First-principles data

Q: What does r2SCAN give for Mg substituting for Ti at the I2 intrinsic stacking fault on (0001) in Ti [P63/mmc] (remark: this method probably overstates the magnetism)?
A: The local magnetic moment on Mg in the site adjacent to the fault plane is 0.00 μ_B.